Simulation summary

Q: What does LC-ωPBE-D3(BJ)/SMD//B3LYP-D4 give for the aqueous cleavage of the Al-N bond of Al(OH)2(H2O)-NHAl(OH)2(H2O) (a cluster model of AlN) by HF2⁻ with NH4⁺ (3 further explicit waters, etchant at 1 mol/L, its parts already together, a path on which the metal first binds the new group) (remark: this method missed its lab check; the change with temperature is unreliable; the metal has fewer neighbors than in many solids, so may react far more easily than its film; the metal may hold too few waters; ωB97M-V's barriers on metals are below measured ones; forms with a further bridge, which can be much lower, were left out)?
A: The decadic logarithm of the Eyring–Polanyi rate per bond in s⁻¹ at 80 °C with the pre-formed etchant complex at 1 mol dm⁻³ is 5.4.

Task: estimate the B3LYP-D4/C-PCM result for the rupture of the Si–N linkage of the Si(NH2)2-NH moiety in a ring-shaped silicon nitride model cluster, Si(NH2)2NH(SiH2NH)3, by H3PO4 in water (3 extra explicit H2O, [etchant] = 1 M, associative pathway) (remark: this method missed its lab check; ωB97M-V's Si-N barriers are far below those from measured etch rates).
Answer: ΔG(lower → upper point) at T = 25 °C using the barrier-determining pair from ωB97M-V 35.4 kJ mol⁻¹

Q: What does r²SCAN molecular dynamics give for the recoil ejection of F from the surface of rearranged form of amorphous InGaZnO4 with OH, then modified (OH replaced by F: 1.7 per nm²) (kick along the outward normal to the F atom, which has 1 F-In bond to the surface and lies 0.55 Å below the highest atom, 1.16 nm² cell at 0 K, one trajectory after a recoil of 5.819 eV) (remark: the fragment may still share charge with the slab where its flight was stopped; a learned potential made the glass)?
A: The m(F) within the atomic spheres at t = 7.16 fs is 0.00 Bohr magnetons, the m(F) within the atomic spheres at t = 15.04 fs is 0.00 Bohr magnetons, the m(F) within the atomic spheres at t = 22.36 fs is 0.00 Bohr magnetons, the m(F) within the atomic spheres at t = 32.86 fs is 0.00 Bohr magnetons, the m(F) within the atomic spheres at t = 43.36 fs is 0.25 Bohr magnetons and the m(F) within the atomic spheres at t = 55.36 fs is 0.35 Bohr magnetons.

Task: estimate the HSE06-D3(BJ)//r²SCAN+rVV10 result for the reaction H* + H* → H2(g) (recombinative desorption) at two bonded surface atoms (In-H and N-H) on otherwise uncovered (10-10) surface of InN (surface cell area 1.61 nm²) (remark: not checked against measurements).
Answer: overall reaction energy, products separated 2.11 eV, reaction energy, final state = products on the surface before desorption 1.93 eV and E_des of the gaseous product 0.17 eV

Q: What does ωB97M-V//ωB97X-D3(BJ) give for the gas-phase dissociation Mg(EtCp)(NH2) → Mg(EtCp) + NH2 (remark: not checked against measurements)?
A: The 0 K bond dissociation energy is 3.68 eV.

Task: estimate the r²SCAN+rVV10 result for the band of the Si-O stretch of O bonded to Ru and Si (one mode per cell) at the reacting site after the step O-Ru(C5H5)(CO)2* + H2O → O-Ru(OH)(CO)2* + CpH (earlier: RuCpEt(CO)2 binds at O-H and loses Et as C2H6) on α-cristobalite SiO2(101) with a single-silanol density of 4.9 nm⁻² (1.6 nm² supercell) (remark: the product may have lower forms).
Answer: bond length averaged over the stretching bonds 1.598 Å, interatomic force constant along the bond axis, from the Cartesian Hessian 29.5 eV/Å² and proportion of the band due to the named motion 50 %

Q: What does r2SCAN give for Nb on Hf's site in a stack of monoclinic HfO2(010) between Mo(110) electrodes (2.4 Å from the electrode's outer plane at interface 1, at a site bonded to 1 Mo + 5 O, 9.4×10¹³ per cm²) (remark: one site in one model; includes another atom's leaving its site; only its sign was checked against measurements)?
A: The Δφ_bn (positive if EWF rises) is 0.05 eV.

Q: What does r2SCAN give for a Zn atom (with a share of the trapped electrons; neighbours O at 1.95, 2.08 and 2.39 Å; nearest metal Ga at 2.36 Å; 2.25 Å from the defect) at interstitial H (charge -1; as a hydroxyl; nearest metals Zn at 2.2 Å, Ga at 2.6 Å, Ga at 2.7 Å, Ga at 2.8 Å and Ga at 2.9 Å) in non-crystalline Ga-Zn oxide of metal composition Ga:Zn = 5:1 (remark: such values missed their lab check; a learned potential made the glass; metals trap two of the electrons; includes a lasting rearrangement of the glass; the sign means little, as η is near 1)?
A: The ⁶⁷Zn quadrupole coupling C_Q (eQV_zz/h) is 33.8 MHz and the asymmetry parameter η of the electric field gradient tensor is 0.95.

Task: estimate the r²SCAN+rVV10//rev-vdW-DF2 result for the reaction Si2H6* → SiH3SiH2* + H* on Ni-terminated δ-Ni2Si(100) (axes b < a < c) precovered with 5.7 CO per nm² (1.05 nm² surface supercell) (remark: the same calculation in rev-vdW-DF2 missed its lab check on clean surfaces' barriers; an adsorbate has partly split; it may split as it lands).
Answer: forward barrier E_a,fwd, referenced to the adsorbed reactant 0.14 eV

Task: estimate the HSE06 on r²SCAN geometries result for an O atom (bonded to 4 In; 3.58 Å from the defect) at an O vacancy with one H 3.6 Å away (charge -1; as H on metal; the missing O was bonded to 2 In, 1 Ga and 1 Zn; the metals nearest to the vacant site are Zn at 1.8 Å, In at 1.8 Å, Zn at 2.5 Å, In at 2.7 Å and In at 3.5 Å) in a-InGaZnO (In:Ga:Zn = 4:1:1) (remark: such values missed their lab check; a learned potential made the glass; it may ionize in a larger cell; metals trap two of the electrons, and in HSE06 such forms are almost never as stable as charge +1).
Answer: ¹⁷O QCC (C_Q) 2.47 MHz

Q: What does HSE06 give for an N vacancy near the interface of SiO2 on the polar faces of Al0.25Ga0.75N (5.8 Å into the Al0.25Ga0.75N from interface 2, the N face, (000-1), of Al0.25Ga0.75N against SiO2, at a site bonded to 2 Al + 2 Ga) (remark: one site in one model; includes a wider rearrangement of the stack; not converged with the cell's size; an unsure charge correction; this method missed its lab check)?
A: The effective U for charge state +2 is -0.19 eV.

Q: What does r2SCAN give for an O atom (bonded to 4 In; 3.08 Å from the defect) at an O vacancy holding one H (charge -1; as H on metal; the missing O was bonded to 2 In and 1 Ga; nearest metals In at 1.6 Å, In at 2.1 Å, Ga at 2.4 Å, Zn at 3.6 Å and In at 3.9 Å) in amorphous In-Ga-Zn oxide (In:Ga:Zn = 10:1:1) (remark: such values missed their lab check; a learned potential made the glass; it may ionize in a larger cell; metals trap two of the electrons, and in HSE06 such forms are almost never as stable as charge +1)?
A: The ¹⁷O QCC (C_Q) is -2.96 MHz and the asymmetry parameter η of the electric field gradient tensor is 0.57.

Q: What does r²SCAN molecular dynamics give for the Sb primary knock-on atom (PKA) in cubic GaSb (F-43m) (E_PKA = 15.7 eV, one run, T = 0 K, 144 atoms, CN = 4 (Ga), initial velocity along [0.17 -1 0.01], 48° off the PKA→bonded neighbor vector, impact parameter b = 1.8 Å to Ga 4.8 Å ahead)?
A: The primary knock-on atom (PKA) kinetic energy E_k at a simulation time of 7.46 fs is 15.07 eV, the primary knock-on atom (PKA) kinetic energy E_k at a simulation time of 12.1 fs is 14.14 eV, the primary knock-on atom (PKA) kinetic energy E_k at a simulation time of 16.91 fs is 12.93 eV, the primary knock-on atom (PKA) kinetic energy E_k at a simulation time of 24.56 fs is 11.05 eV, the primary knock-on atom (PKA) kinetic energy E_k at a simulation time of 35.72 fs is 9.22 eV and the primary knock-on atom (PKA) kinetic energy E_k at a simulation time of 50.94 fs is 7.86 eV.

Q: What does PBE0-D3(BJ)//ωB97X-D3(BJ) give for the gas-phase oxidative addition Pt(CH2CHCH2)2 + CH4 → PtH(CH2CHCH2)2(CH3) (remark: the same calculation in ωB97M-V missed its lab check on activation energies)?
A: The enthalpy of the singlet transition state relative to the separated reactants at 298 K is 175.2 kJ mol⁻¹.

Task: estimate the r²SCAN on HSE06 geometries result for a substitutional Cr impurity at the Sn site (Cr(Sn)) in cassiterite (O2Sn) (charge +2, spin 1, about C2v symmetry, nucleus: Sn with 6 O at 2.02 to 2.24 Å, 3.58 Å from the atom with the most spin, mean of 2 alike) (remark: the isotropic part lacks core polarization).
Answer: isotropic ¹¹⁹Sn hyperfine coupling constant A_iso -27.5 MHz and anisotropic ¹¹⁹Sn hyperfine coupling constant b (A∥ = a + 2b) -0.88 MHz

Task: estimate the r²SCAN+rVV10 result for a surface Hf atom (bonded to 4 O and 2 F, and to N of the adsorbate; 1.0 Å below the adsorbate-free surface's top heavy atom) beside intact adsorbed aniline on F-terminated monoclinic HfO2(001) (7.6 bridging F/nm²) (adsorbed at an areal density of 0.95/nm²) (remark: one of several forms of this termination; the surface is metastable, as it has a lower form).
Answer: Hf-O bond length (min) 1.93 Å, longest Hf–O bond 2.26 Å, Hf-F bond length (min) 2.11 Å, longest Hf–F bond 2.18 Å and Hf–N bond length to the adsorbate 2.39 Å

Q: What does HSE06 on r²SCAN geometries give for an O atom (bonded to 3 Ga; 2.94 Å from the defect) at interstitial H (charge +1; as a hydroxyl; nearest metals Ga at 2.4 Å, Ga at 2.4 Å, Zn at 2.4 Å, Ga at 2.8 Å and Zn at 3.1 Å) in a-InGaZnO (In:Ga:Zn = 1:4:1) (remark: such values missed their lab check; a learned potential made the glass)?
A: The ¹⁷O QCC (C_Q) is 4.75 MHz.

Q: What does r2SCAN give for cleavage along a (100) plane doped with Ir at Cu sites in cubic Cu (Fm-3m) (Ir coverage 3.92 atoms nm⁻² or 1 per 4 primitive 1×1 cells of the plane, no net cell charge, cut through a 1.79 Å interlayer gap, Ir embedded in the bulk before separation)?
A: The Bader charge on Ir is -0.67 e and the nearest Ir–Cu separation is 2.527 Å.

Task: estimate the HSE06 on r²SCAN geometries result for a Zn atom (neighbours O at 1.92 and 2.05 Å; H at 1.77 Å; nearest metal Zn at 2.35 Å; 1.53 Å from the defect) at an O vacancy with one H 2.6 Å away (charge -1; as H on metal; the missing O was bonded to 1 Ga and 2 Zn; the metals nearest to the vacant site are Zn at 1.4 Å, Zn at 1.5 Å, Zn at 1.8 Å, Ga at 2.5 Å and Zn at 2.9 Å) in non-crystalline Ga-Zn oxide of metal composition Ga:Zn = 1:5 (remark: such values missed their lab check; a learned potential made the glass; it may ionize in a larger cell; metals trap two of the electrons, and in HSE06 such forms are almost never as stable as charge +1; the sign means little, as η is near 1).
Answer: ⁶⁷Zn quadrupole coupling C_Q (eQV_zz/h) -20.5 MHz and asymmetry parameter η of the electric field gradient tensor 0.86

Task: estimate the HSE06 on r²SCAN geometries result for a Zn atom (bonded to 3 O; 3.67 Å from the defect) at an O vacancy holding one H (charge +1; as H on metal; the missing O was bonded to 3 Ga; nearest metals Ga at 1.8 Å, Ga at 1.9 Å, Ga at 2.5 Å, Zn at 3.4 Å and Zn at 3.6 Å) in amorphous Ga-Zn oxide (Ga:Zn = 1:2) (remark: such values missed their lab check; a learned potential made the glass; includes a lasting rearrangement of the glass).
Answer: ⁶⁷Zn quadrupole coupling C_Q (eQV_zz/h) 49.5 MHz

Q: What does HSE06 give for a substitutional Mo impurity at the In site adjacent to a substitutional Ga impurity at the In site (Mo(In)–Ga(In)) in cubic In2O3 (charge +2, spin 1/2, on the In site with 6 O at a mean 2.19 Å and the In site with 6 O at a mean 2.19 Å, about C1 symmetry, nucleus: Ga with 5 O at 1.89 to 2.10 Å, part of the defect, 3.51 Å from the atom with the most spin)?
A: The ⁶⁹Ga quadrupole coupling constant is 6.94 MHz, the η_Q is 0.51, the Voronoi spin population of the atom is 0.001 electrons and the s-orbital spin population in the atom's PAW sphere is 0.001 electrons.

Q: What does r²SCAN+rVV10 with HSE06 band edges + a hydrogenic model with r²SCAN's band mass give for K at an interstitial site (K(i)) in rock-salt PbSe (Fm-3m) (under the most favourable growth conditions for the dopant, Δμ_K = -1.45 eV relative to the elemental phase) (remark: a lower state may be missing; not checked against measurements)?
A: The formation energy E_f of the defect with charge 0 for a Fermi level at the top of the valence band is 2.30 eV.

Task: estimate the r2SCAN result for a substitutional K impurity at the Ni site (K(Ni)) in cubic NiSi2 (Fm-3m) (remark: not checked against measurements).
Answer: heat of solution of potassium (references: bulk K and bulk Ni) 8.89 eV

Task: estimate the rev-vdW-DF2 result for RhCl3 on Al/Rh-terminated RhAl(110) with 4.9 preadsorbed C2H5 per nm² (1.01 nm² surface supercell).
Answer: minimum bond length from adsorbed-species rhodium to surface aluminum 2.47 Å, minimum Rh-Rh bond length between adsorbate and surface 2.61 Å, minimum bond length from adsorbed-species chlorine to surface rhodium 2.47 Å, minimum bond length from adsorbed-species chlorine to surface aluminum 2.36 Å and longest rhodium-chlorine bond length in the adsorbate 2.33 Å